Calculations on an α-In2Se3 monolayer (with -2% biaxial strain applied, after relaxing an initially polar structure, 4-fold metal sites below 6-fold metal sites) with HSE06 on r2SCAN+rVV10 geometries (remark: not checked against measurements; another form is lower than the polar one) yield a 2D electric polarization along the upward surface normal of -12.64 pC/m and an electrostatic potential difference (top vacuum minus bottom vacuum) of -1.427 V.
With HSE06 on r2SCAN geometries, we obtain for an O atom (bonded to 2 Ga and 1 Zn; 3.45 Å from the defect) at interstitial H (charge -1; as H on metal; nearest metals Zn at 1.6 Å, Ga at 1.9 Å, Zn at 2.7 Å, Zn at 3.0 Å and Zn at 3.6 Å) in InGaZnO4 in the amorphous phase (remark: such values missed their lab check; a learned potential made the glass; usually not the lowest form at this charge) a ¹⁷O quadrupole coupling C_Q (eQV_zz/h) of 3.88 MHz.
Calculations on the adsorbed product of the step O-H* + (O)2Hf(NEtMe)2* → (O)3Hf(NEtMe)* + HNEtMe (earlier: Hf(NEtMe)4 binds at O-H and loses NEtMe as HNEtMe, then the grafted group loses NEtMe as HNEtMe to another O-H) on hydroxylated monoclinic HfO2(-111) surface (2.3 terminal OH/nm², 2.3 bridging OH/nm²) (θ = 0.76 nm⁻²) with r2SCAN on r2SCAN+rVV10 geometries (remark: the product may have lower forms) yield an E_vac(with adsorbate) − E_vac(without adsorbate) of -0.39 eV.
Calculations on the gas-phase dissociation ZnCl2⁺ → ZnCl⁺ + Cl with ωB97M-V//ωB97X-D3(BJ) (remark: not checked against measurements) yield a dissociation energy D_0 of 1.54 eV.
With r²SCAN, we obtain for an O atom (bonded to 1 In, 1 Ga and 1 Zn; 3.25 Å from the defect) at interstitial H (charge +1; as a hydroxyl; nearest metals Ga at 2.3 Å, Zn at 2.4 Å, Zn at 2.7 Å, Zn at 2.7 Å and Ga at 3.2 Å) in amorphous mixed oxide of indium, gallium and zinc in the atomic proportions 1:3:2 (remark: not checked against measurements; a learned potential made the glass; without the cell's charged background, about 0.2 eV higher per unit of positive charge; with the core hole its sign may differ) an initial-state O 1s core-level shift (CLS) from the mean O binding energy in the defect-free film of -0.09 eV and an initial-state chemical shift of the O 1s XPS binding energy from the same atom's defect-free value of 0.07 eV.
Calculations on the [1-10]-oriented step edge on the (110) face of Mo (molybdenum) (space group Im-3m) (Mo atom coordinated by 9 atoms within 3.25 Å, non-reconstructed (7 7 -2) vicinal with single-height steps separating terraces of width 10.9 Å) with PBEsol yield an atomic shift from the bulk-truncated position perpendicular to the vicinal plane (positive toward the vacuum) of -0.15 Å, an average bond length change relative to bulk of -2.3 % and a centroid of the occupied d-projected DOS with respect to EF of -2.39 eV.
Calculations on the N_i-O_Ir defect pair (O off-center) in Ir (iridium) (space group Fm-3m) (supercell of 108 sites, d(N–O) = 3.11 Å, no host neighbors in common, CN(N–Ir) = 4, CN(O–Ir) = 3) with RPBE on rescaled r2SCAN geometries (remark: not checked against measurements; may include binding to the vacancy beside O; the interaction reaches far, so further shells and periodic images may matter) yield a pair binding energy (positive when binding is favorable) of 0.349 eV.
Calculations on *CH3NC(CH3)O + *O → *CH3C(O)NCH2 + *OH on Ru(0001) with rev-vdW-DF2 (remark: not checked against measurements) yield an energy of reaction with all species adsorbed separately of 0.40 eV.
With RPBE//rev-vdW-DF2, we obtain for the reaction Si2H6* → 2 SiH3* on Si-terminated tetragonal MoSi2(112) precovered with 16.9 Si per nm² (simulation cell of 1.24 nm² in the surface plane) (remark: the surface itself rearranges; the layer rearranges into a lower form than its reference; the layer has a lower arrangement that the search missed; counts from the reactant's rearranged layer; the reactant is unbound in this method, so this means little) an activation energy from the adsorbed reactant of 0.93 eV.
With HSE06 on r2SCAN geometries, we obtain for a Ga atom (bonded to 4 O; to 5 O without the defect; 2.11 Å from the defect) at an O vacancy holding two H (charge +2; as one H on metal and a hydroxyl; the missing O was bonded to 3 In and 1 Ga; nearest metals In at 2.1 Å, Ga at 2.1 Å, In at 2.4 Å, In at 2.6 Å and In at 3.3 Å) in amorphous In-Ga oxide (In:Ga = 2:1) (remark: such values missed their lab check; a learned potential made the glass) a ⁷¹Ga quadrupole coupling constant (C_Q) of 23.2 MHz.
With rev-vdW-DF2, we obtain for a 3-atom Mn cluster on graphene (lowest form found, unreacted with the surface) (remark: the same calculation in r2SCAN+rVV10 missed its lab check; a cluster changed between flat and heaped in this method; its magnetic state differs between methods; the flat form isn't level) an energy released per atom when isolated adatoms aggregate into the cluster (positive if exothermic) of 1.05 eV, a detachment energy of one atom to an isolated adatom of 1.86 eV and a cohesive energy per atom of the adsorbed cluster, including its bonding to the surface, vs. free atoms (positive = bound) of 1.24 eV.
Calculations on an In atom (bonded to 6 O; 3.74 Å from the defect) at an O vacancy holding two H (charge +2; as one H on metal and a hydroxyl; the missing O was bonded to 2 In and 2 Zn; nearest metals In at 2.0 Å, Zn at 2.2 Å, In at 2.4 Å, Zn at 2.7 Å and Zn at 3.1 Å) in amorphous mixed oxide of indium, gallium and zinc in the atomic proportions 3:1:1 with LAK on r2SCAN geometries (remark: such values missed their lab check, which had only other elements; a learned potential made the glass) yield an indium-115 quadrupolar coupling C_Q of -270 MHz.
With r2SCAN on r2SCAN+rVV10 geometries, we obtain for a C atom (bonded to H and 2 C; one of 4 alike) of intact adsorbed benzotriazole on clean NiAl(110) surface (θ = 1.08 nm⁻²) a ground-state QTAIM charge of C of 0.01 e, a Bader charge on core-ionised C, counting the hole's positive charge of -1.27 e, a Bader electrons gained by the adsorbate upon core-hole creation (overestimates the charge transfer) of 0.94 and a range of initial-state C 1s core-level shifts among like atoms (max − min) of 0.26 eV.
Calculations on an O atom (bonded to 3 Ga; 2.16 Å from the defect) at interstitial H (charge +1; as a hydroxyl; nearest metals Ga at 2.3 Å, Ga at 2.6 Å, Ga at 2.7 Å, Ga at 2.8 Å and Ga at 2.9 Å) in amorphous Ga2O3 with LAK on r2SCAN geometries (remark: such values missed their lab check; a learned potential made the glass; includes a lasting rearrangement of the glass) yield a ¹⁷O quadrupole coupling C_Q (eQV_zz/h) of 4.84 MHz.
Calculations on the reaction CHCCHCHCCH* → CHCCHCHC* + CH* on W(110) with r2SCAN+rVV10//rev-vdW-DF2 (remark: not checked against measurements) yield an energy of reaction with all species adsorbed separately of -0.24 eV.
Calculations on the reaction Cl* + H* → HCl(g) (recombinative desorption) at the two atoms of one dimer (Si-Cl and Si-H) on Si(001)-(2×1):H with one Sb atom immediately below the reaction site, which is itself not part of the H coverage (2.36 nm² slab cell) with RPBE//r2SCAN+rVV10 (remark: not checked against measurements) yield a ΔE to the non-interacting products (reaction energy) of 1.58 eV, a ΔE(ads. products), pre-desorption reaction energy of 1.72 eV and a product desorption energy of -0.14 eV.